DFT results

| formula | system | functional | remark | ⁶⁷Zn NMR quadrupolar coupling parameter C_Q [MHz] | quadrupolar asymmetry |
|---|---|---|---|---|---|
| amorphous Ga-Zn-O with Ga:Zn = 1:5 | Zn atom (with a share of the trapped electrons; neighbours O at 1.92 and 1.95 Å; nearest metal Zn at 2.48 Å; 1.55 Å from the defect) at an O vacancy (charge 0; the missing O was bonded to 4 Zn; nearest metals Zn at 1.5 Å, Zn at 1.5 Å, Zn at 1.9 Å, Zn at 2.4 Å and Zn at 3.4 Å) | HSE06 on r2SCAN geometries | such values missed their lab check; a learned potential made the glass | 47.2 | 0.22 |
| amorphous In-Zn-O with In:Zn = 1:2 | Zn atom (neighbours O at 1.95, 2.03, 2.03 and 2.09 Å; nearest metal Zn at 2.86 Å; 3.27 Å from the defect) at an O vacancy (charge +2; the missing O was bonded to 1 In and 3 Zn; nearest metals Zn at 1.6 Å, Zn at 2.2 Å, Zn at 2.2 Å, In at 3.2 Å and In at 3.3 Å) | r²SCAN | such values missed their lab check; a learned potential made the glass; includes a lasting rearrangement of the glass | -11.9 | 0.80 |